Simulation summary

Nb1 Sc2 Zn1 (P4/mmm, #123) / DFT-r2SCAN / density of states within about 0.2 eV of the Fermi energy: 0.823 states/eV per atom / average electron speed at the Fermi level: 3.113 10⁵ m/s
Ga2 Hf5 Ir1 (Fmmm, #69), neutral Hf vacancy (6-fold site), supercell size: 32 atoms, reference: pure elements / vdW-DF-cx (remark: doubtful: it includes the strain energy of another functional's geometry) / formation energy E<sub>f</sub>: 2.91 eV
Ag2 Bi1 In1 S4 (Pmn2<sub>1</sub>, #31) / DD-RSH-CAM / calculated largest energy gap near the Fermi level: 2.084 eV / calculated electronic gap between occupied and empty levels: 2.084 eV
Ag1 B1 Ga1 Na1 O4 (I-4, #82) / BLYP / ΔE<sub>mix</sub> vs. I-4 Ag<sub>2</sub>GaBO<sub>4</sub> and I-4 Na<sub>2</sub>GaBO<sub>4</sub>: -8.837 meV atom⁻¹
TaWMo3N5 (P3m1), Cr substituting for W, 1 in 4 / DFT-r2SCAN (remark: doubtful) / energy of substitution: -1.10 eV
In1 La2 Rh4 Sn3 (P-4m2, #115), neutral In-on-Sn antisite (4-fold site), supercell size: 30 atoms, reference: pure elements / DFT-HSE06 (remark: doubtful: it includes the strain energy of another functional's geometry) / formation energy E<sub>f</sub>: 0.43 eV
Co1 Mn1 Ru1 Sn1(110) slab (F-43m, #216), d<sub>slab</sub> = 4.3 Å / DFT-PBEsol / WF: 4.53 eV
In3 Sb1 Te2(100) slab (Immm, #71), d<sub>slab</sub> = 8.6 Å / r2SCAN+SOC / WF: 4.50 eV
Ba1 Ca2 Mg1 Se4 (Cmcm, #63), Te-for-Se substitution (next to 4 Ca), 1 of 16 replaced / DFT-PBEsol / energy of substitution: 0.64 eV
In3 Pt2(0001) slab (P-3m1, #164), d<sub>slab</sub> = 16.6 Å / DFT-r2SCAN / mean nearest-neighbor separation: 2.756 angstrom / geometric slab thickness excluding atomic radii: 15.03 angstrom / minimum interatomic distance: 2.682 angstrom
Co8 Fe1(100) slab (I4/mmm, #139), d<sub>slab</sub> = 7.4 Å / DFT-HSE06 (remark: doubtful: the run may have ended in a false, metastable or unconverged electronic or spin state) / net spin moment: 2.00 μ_B/atom
Mg1 Pt3 Si1 Zn1 (R3m, #160) / rev-vdW-DF2 (remark: doubtful: it includes the strain energy of another functional's geometry) / ΔE<sub>mix</sub> vs. R-3m Mg<sub>2</sub>Pt<sub>3</sub>Si and R-3m Zn<sub>2</sub>Pt<sub>3</sub>Si: -13.20 meV atom⁻¹
Ba2 Cu1 O8 P2, film with its surfaces parallel to the (001) planes, approximately 13 Å thick, with S on the outermost O sites / DFT-r2SCAN / EA: 6.43 eV
Co1 Mn1 Ru1 Si1 (F-43m, #216) / DFT-PBEsol / a: 5.724 angstrom / mass per unit volume: 8.608 g/cc / mean nearest-neighbor separation: 2.478 angstrom / minimum interatomic distance: 2.478 angstrom
Zr6CoAs2 (P31m) / DFT-HSE06 / density of states within about 0.4 eV of the Fermi energy: 0.612 states/eV per atom
Al1 O2 S1 Y1 (P4mm, #99), neutral O vacancy, 40-atom simulation cell / sX-LDA (remark: doubtful) / calculated largest energy gap near the Fermi level: 2.073 eV
B1 Br1 Cl4 Sc4(010) slab (C2/m, #12), d<sub>slab</sub> = 3.6 Å / r2SCAN+SOC / EA: 2.63 eV
Nb1 Ni1 Sn1 (P6<sub>3</sub>/mmc, #194), neutral Sn-on-Nb antisite, supercell size: 36 atoms, reference: pure elements / DFT-r2SCAN / formation energy E<sub>f</sub>: 1.03 eV
Au1 Ca2 Cu3 Ge4 (P-4m2, #115) / HSEsol / density of states within about 0.4 eV of the Fermi energy: 0.314 states/eV per atom
Ag2 Pd1 Y3 (P-3m1, #164), Pt-for-Pd substitution, 1 of 6 replaced / DFT-HSE06 / energy of substitution: -0.81 eV
Au1 V8(101) slab (I4/mmm, #139), d<sub>slab</sub> = 5.8 Å / DFT-r2SCAN / WF: 3.86 eV
IrRhGe4 (I41/amd), (110) surface, 8.3 Å film / rVV10 / calculated E<sub>gap</sub>: 0.00 eV
As1 Hg1 P1(11-20) slab (P3m1, #156), d<sub>slab</sub> = 7.0 Å / HISS / calculated smallest direct gap: 0.773 eV
zinc-blende AlAs, Sn-for-Al substitution, Sn doping level: 12.5% / MS2 (remark: doubtful) / total spin magnetic moment of the cell: 0.000 μ_B / largest local magnetic moment (spin contribution): 0.000 μ_B